DFT results

With HSE06@PBE, we obtain for hexagonal diamond Si a calculated smallest direct gap of 1.626 eV. As measured, Si (phase not stated) has a smallest direct gap of 3.4 eV (4 K). Calculations on the (010) ordered Sc0.8Al0.2N surface in Immm, no. 71 (film thickness 6.6 Å) with r²SCAN yield an ionization energy of 3.81 eV. With r²SCAN, we obtain for a silicon-for-germanium substitution (Si_Ge) in ordered Sn0.5Ge0.5 in C2/m, no. 12 (doped with 16.7% silicon and biaxially strained by +4.5% in the (010) plane) a density of states within about 0.4 eV of the Fermi level of 0.399 states/eV per atom. Calculations on the (100) CoNi2Si6 surface in I4/mmm, no. 139 (film thickness 3.8 Å) with PBEsol yield a surface energy of 1.66 J/m2. With PBE, we obtain for the (110) In4Se3 surface in Pnnm, no. 58 (film thickness 9.3 Å) an electron affinity of 4.26 eV. With PBE, we obtain for neutral hydrogen at an interstitial site (H_i) in ordered TiSe0.5S0.5 in Imm2, no. 44 (32-atom simulation cell, with respect to the elemental phases) a formation energy of -0.10 eV. Calculations on an arsenic-for-sulfur substitution (As_S) in ordered CdS0.5Se0.5 in P3m1, no. 156 (1/9 substitution) with PBE yield a substitution energy of 2.13 eV. Calculations on La3YZr4O14 in R-3m, no. 166 with PBE (remark: doubtful: the cell and its end members may not have kept one structure) yield an energy of mixing from La2Zr2O7 and Y2Zr2O7 in the Fd-3m structure of 1.950 meV/atom. Calculations on a film with its surfaces parallel to the (0001) planes of ordered Mg0.75Cd0.25 (approx. thickness 10 Å, Pb instead of the outermost Cd) with WC (remark: doubtful) yield a density of states within about 0.2 eV of the Fermi level of 0.373 states/eV per atom. Calculations on the (100) surface of rutile MoO2 in P42/mnm (9.3 Å film) with PBE (remark: doubtful: the run may have ended in a false, metastable or unconverged electronic or spin state) yield a net magnetic moment of 0.29 μB/atom. Calculations on a two-dimensional crystal of NbWS2Te2 in Cm, no. 8 (2 layers thick) with rev-vdW-DF2 (remark: doubtful) yield a work function of 5.00 eV. With HSE06, we obtain for the (11-20) surface of ScAlN2 in P3m1 (10.0 Å film) an ionization energy of 4.94 eV. Calculations on a sheet of BiInSb2Te6 in Cm (2 layers) with PBE+D3(BJ) (remark: doubtful) yield an electron affinity of 4.70 eV. With PET-OMat-S (machine-learned potential), we obtain for the (110) NbRh surface in P4/mmm, no. 123 (film thickness 8.0 Å) a surface energy of 2.28 J/m2. With HSE06@PBE, we obtain for a neutral oxygen-site vacancy (V_O) (site 1 of 6) in Mg3CdZn2O6 in P1, no. 1 (24 atoms/cell) a calculated widest gap near the Fermi level of 1.789 eV and a calculated gap between filled and empty levels of 1.789 eV. Calculations on the (11-20) Si5CGe4 surface in R3m, no. 160 (film thickness 3.8 Å) with r²SCAN yield an electron affinity of 4.53 eV. With MACE-MPA-0 (machine-learned potential), we obtain for the (110) ordered PbSe0.5Te0.5 surface in Pmc2_1, no. 26 (film thickness 6.3 Å) a surface energy of 0.09 J/m2. With RPBE, we obtain for the (010) baddeleyite TiO2 surface (film thickness 4.9 Å) a calculated band gap of 2.92 eV. Experimentally, bulk TiO2 (phase not stated) has a band gap of 3.2 eV (bulk). With RPBE+D3, we obtain for a two-dimensional crystal of LiBiCl4 in C2/m, no. 12 (2 layers thick) an ionization energy of 7.37 eV. Calculations on Ta2O2F3 in C2/c, no. 15 with r²SCAN (remark: doubtful) yield a density of states within about 0.4 eV of the Fermi level of 0.372 states/eV per atom. With PBE, we obtain for γ-TiCu in P4/nmm a density of states within about 0.2 eV of the Fermi level of 0.603 states/eV per atom and a mean Fermi velocity of 3.901 10⁵ m/s. Calculations on the (11-20) HgCd2ZnO4 surface in P3m1, no. 156 (film thickness 8.7 Å) with vdW-DF2 (remark: doubtful: it includes the strain energy of another functional's geometry) yield a surface energy of 0.80 J/m2. With PBE, we obtain for the (010) ordered TaAs0.5P0.5 surface in Imm2, no. 44 (film thickness 8.5 Å) a work function of 4.70 eV. With PBEsol+D3(BJ), we obtain for a neutral magnesium-site vacancy (V_Mg) in Li2MgPb in Fm-3m, no. 225 (32-atom simulation cell, with respect to the elemental phases) (remark: doubtful: it includes the strain energy of another functional's geometry) a formation energy of 0.54 eV. Calculations on a neutral hafnium-on-titanium antisite defect (Hf_Ti) in Sr2HfTiO6 in I4/m, no. 87 (40 atoms/cell) with PBE yield a mean outward shift of the defect site's first shell of neighbours of 0.070 Å and a largest shift of a host atom of 0.131 Å. Calculations on the (100) TiTaO4 surface in I-4m2, no. 119 (film thickness 7.9 Å) with MACE-MPA-0 (machine-learned potential) yield a surface energy of 0.68 J/m2. With PBEsol, we obtain for the (100) GaAl2P2N surface in Imm2, no. 44 (film thickness 9.0 Å) an ionization energy of 5.21 eV. With PBEsol, we obtain for a neutral antimony-on-germanium antisite defect (Sb_Ge) in a sheet of Ge2Sb2Se5 (36 atoms/cell) a work function of 4.32 eV. Calculations on TiGe2SiO8 in Pmmn, no. 59 with r²SCAN yield a mean electron effective mass of 1.17 m_e. Calculations on Ca2ZrHfO6 in R3m, no. 160 with r²SCAN yield a hole mass (harmonic mean over directions) of 1.456 m_e. With PBEsol, we obtain for Hf2Zr2S4TeSe3 in P1, no. 1 a formation energy of -1.00 eV/atom. With PBE+D3(BJ), we obtain for a tantalum-for-niobium substitution (Ta_Nb) (site 1 of 2) in Nb2WMoS8 in P3m1, no. 156 (x_Ta = 25%) (remark: doubtful) a lattice constant c of 23.94 Å.